crystal; space group; method; ħω_p (intraband, unscreened) [eV]; lowest unscreened intraband plasma energy over electric-field directions [eV]; lowest bulk plasmon energy [eV]; plasmonic figure of merit −ε′/ε″ at 633 nm; solar absorptance of an opaque sample [%]; daylight transmission at 10 nm thickness [%]
Au3GeBi2; Imm2; r2SCAN; 6.13; 5.18; 11.11; 0.68; 25; 15